First-principles data

compound  symmetry  system  method  result  expt.
Li2NiO8Sn3  P4_332  -  r2SCAN  atomic volume 12 Å3/atom  -
GaYZr2(1 0 0) slab  P4/mmm  -  r2SCAN+rVV10  γ_surf 1.6 J/m^2  -
AgGeLa3S7  P6_3  -  HSE06  atomic volume 23 Å3/atom  -
ZrMnGe  Pnma  (001) surface  r2SCAN  γ_surf 2.0 J/m^2  -
NaSe5Th4  I4/mmm  -  r2SCAN  magnetic moment 0.0 Bohr magnetons per atom  -
CuSe6Br2  P-1  -  r2SCAN  B0 14 GPa  -
Ba3W2O9  R-3c  -  HSE06  formation energy from the elements -2.7 eV per atom  -
tungstenite (S2W)  P6_3/mmc  -  HSE06  calculated energy gap 1.6 eV  band gap 1.35 eV (indirect)
La2O4Zn  Cmce  -  HSE06  calculated minimum vertical gap between the valence and conduction bands 3.28 eV  -
Mn9FeCo8Al18  C2/m  -  PBEsol  crystallographic density Dx 5.86 g/cm³; ΔE vs. competing phases 27 meV/atom; Fermi-level density of states 0.42 per eV per atom  -
GeMnNi6  P4/mmm  -  r2SCAN  atomic volume 11 Å3/atom  -
O8Sr2Ti3  C2/m  -  HSE06  magnetic moment 0.0 Bohr magnetons per atom  -